formula	symmetry	system	functional	remark	result
ordered SiAs0.5P0.5	P-6m2, hexagonal	temperature: 300	r2SCAN+rVV10	-	lattice thermal conductivity along the most conductive direction at 300 K (dispersion-corrected r2SCAN) 105.8 W m⁻¹ K⁻¹; κL (avg., isotopically pure, 300 K, r2SCAN-BTE) 73.04 W m⁻¹ K⁻¹; four-phonon (4ph) share of scattering among the phonons responsible for heat transport at 300 K from the Peierls–Boltzmann equation in r2SCAN 11.0 %; phonon MFP at 50% of cumulative κL at 300 K from the Boltzmann transport equation with r2SCAN 206.2 nm; κ_lat along the a axis at 300 K from the phonon Boltzmann equation in r2SCAN 105.82 W m⁻¹ K⁻¹; κL along b at 300 K (r2SCAN, phonon BTE) 105.82 W m⁻¹ K⁻¹
InC3Te	R-3m, rhombohedral	temperature: 300	r2SCAN+rVV10	without scattering by electrons	lattice thermal conductivity along the most conductive direction at 300 K (dispersion-corrected r2SCAN) 169.8 W m⁻¹ K⁻¹; κL (avg., isotopically pure, 300 K, r2SCAN-BTE) 126.61 W m⁻¹ K⁻¹; κ_lat along the a axis at 300 K from the phonon Boltzmann equation in r2SCAN 169.81 W m⁻¹ K⁻¹; κL along b at 300 K (r2SCAN, phonon BTE) 169.81 W m⁻¹ K⁻¹; c-axis phonon thermal conductivity κph at T = 300 K (Boltzmann transport equation, r²SCAN meta-GGA) 0.75 W m⁻¹ K⁻¹
MgIn2Se2I2	R-3m, rhombohedral	temperature: 300	r2SCAN+rVV10	-	lattice thermal conductivity along the most conductive direction at 300 K (dispersion-corrected r2SCAN) 6.5 W m⁻¹ K⁻¹; κL (avg., isotopically pure, 300 K, r2SCAN-BTE) 4.56 W m⁻¹ K⁻¹; four-phonon (4ph) share of scattering among the phonons responsible for heat transport at 300 K from the Peierls–Boltzmann equation in r2SCAN 13.0 %; phonon MFP at 50% of cumulative κL at 300 K from the Boltzmann transport equation with r2SCAN 31.3 nm; κ_lat along the a axis at 300 K from the phonon Boltzmann equation in r2SCAN 6.48 W m⁻¹ K⁻¹; κL along b at 300 K (r2SCAN, phonon BTE) 6.48 W m⁻¹ K⁻¹
WSi4As2P4	P-6m2, hexagonal	-	r2SCAN+rVV10	-	lattice thermal conductivity along the most conductive direction at 300 K (dispersion-corrected r2SCAN) 90.8 W m⁻¹ K⁻¹
MgGe2P2Cl2	R-3m, rhombohedral	temperature: 300	r2SCAN+rVV10	-	lattice thermal conductivity along the most conductive direction at 300 K (dispersion-corrected r2SCAN) 24.9 W m⁻¹ K⁻¹; κL (avg., isotopically pure, 300 K, r2SCAN-BTE) 20.14 W m⁻¹ K⁻¹; four-phonon (4ph) share of scattering among the phonons responsible for heat transport at 300 K from the Peierls–Boltzmann equation in r2SCAN 10.0 %; phonon MFP at 50% of cumulative κL at 300 K from the Boltzmann transport equation with r2SCAN 71.0 nm; κ_lat along the a axis at 300 K from the phonon Boltzmann equation in r2SCAN 24.86 W m⁻¹ K⁻¹; κL along b at 300 K (r2SCAN, phonon BTE) 24.86 W m⁻¹ K⁻¹
Nb2SiTe4	P21/c, monoclinic	temperature: 300	r2SCAN+rVV10	-	lattice thermal conductivity along the most conductive direction at 300 K (dispersion-corrected r2SCAN) 18.1 W m⁻¹ K⁻¹; κL (avg., isotopically pure, 300 K, r2SCAN-BTE) 12.58 W m⁻¹ K⁻¹; four-phonon (4ph) share of scattering among the phonons responsible for heat transport at 300 K from the Peierls–Boltzmann equation in r2SCAN 3.0 %; phonon MFP at 50% of cumulative κL at 300 K from the Boltzmann transport equation with r2SCAN 110.4 nm; κ_lat along the a axis at 300 K from the phonon Boltzmann equation in r2SCAN 2.70 W m⁻¹ K⁻¹; κL along b at 300 K (r2SCAN, phonon BTE) 17.28 W m⁻¹ K⁻¹
ordered ReSe0.5S1.5	P-1, triclinic	temperature: 300	r2SCAN+rVV10	-	lattice thermal conductivity along the most conductive direction at 300 K (dispersion-corrected r2SCAN) 58.2 W m⁻¹ K⁻¹; κL (avg., isotopically pure, 300 K, r2SCAN-BTE) 36.41 W m⁻¹ K⁻¹; four-phonon (4ph) share of scattering among the phonons responsible for heat transport at 300 K from the Peierls–Boltzmann equation in r2SCAN 1.3 %; phonon MFP at 50% of cumulative κL at 300 K from the Boltzmann transport equation with r2SCAN 191.4 nm; κ_lat along the a axis at 300 K from the phonon Boltzmann equation in r2SCAN 57.15 W m⁻¹ K⁻¹; κL along b at 300 K (r2SCAN, phonon BTE) 47.87 W m⁻¹ K⁻¹
Al2SbTe	P-3m1, trigonal	temperature: 300	r2SCAN+rVV10	-	lattice thermal conductivity along the most conductive direction at 300 K (dispersion-corrected r2SCAN) 20.4 W m⁻¹ K⁻¹; κL (avg., isotopically pure, 300 K, r2SCAN-BTE) 15.16 W m⁻¹ K⁻¹; four-phonon (4ph) share of scattering among the phonons responsible for heat transport at 300 K from the Peierls–Boltzmann equation in r2SCAN 12.0 %; phonon MFP at 50% of cumulative κL at 300 K from the Boltzmann transport equation with r2SCAN 112.2 nm; κ_lat along the a axis at 300 K from the phonon Boltzmann equation in r2SCAN 20.45 W m⁻¹ K⁻¹; κL along b at 300 K (r2SCAN, phonon BTE) 20.45 W m⁻¹ K⁻¹